Compound & Symmetry & Case & Functional & Density of states within about 0.4 eV of the Fermi level [states/eV per atom] \\
\hline
TaNb2WO8 & P-1 & - & r2SCAN & 0.423 \\
HfTiVN₃ & P3m1 & neutral vanadium-site vacancy (v_V), calculated in a cell of 24 atoms & LDA & 0.417 \\